DFT results

Calculations on MoWSb2 (P-3m1) with DFT (r2SCAN) yield a theoretical VBM–CBM gap of 0.00 eV.

With DFT (LDA), we obtain for ScGaN2 (P3m1) (+2% biaxial strain parallel to (11-20)) a theoretical VBM–CBM gap of 1.91 eV.

With DFT (r2SCAN), we obtain for MoHf3N4 (R-3m) (at a pressure of 1.5 GPa) a theoretical VBM–CBM gap of 0.00 eV.

Calculations on a sheet of Pt4Se3S3Te2 with DFT (LDA) (remark: doubtful: the gap is so narrow that the bands may be crossed or inverted) yield a theoretical VBM–CBM gap of 0.14 eV.